Computed values

At the r2SCAN+rVV10 level, the etch step (*Si)(*SiH)2SiH + H2(g) → (*SiH)2SiH2 + *SiH (H2 breaking the Si-Si back bond) on Si(110), with one H on each top Si atom (1.25 nm² cell) (remark: this method missed its lab check on barriers) shows an E(TS) − E(adsorbed reactants) of 2.74 eV, a transition-state energy relative to the separated reactants of 2.72 eV and a reverse activation energy of 2.30 eV.
At the r2SCAN+rVV10 level, the reaction Mo(C6H6)2 → Mo(C6H6)* + C6H6 at a full inhibitor layer of aniline (bound by aniline + OH* → C6H6N* + H2O; 4.5 per nm²), less one molecule per cell, on amorphous Al2O3 surface with an OH density of 7.2 nm⁻² (1.11 nm² cell) (remark: not checked against measurements; from a constrained structure, not a true saddle; one patch of a glass that a learned potential made; the constraint may raise the top; the slab has a lower form) shows an E_TS − E_IS, with the adsorbed state as initial state (IS) of 4.99 eV.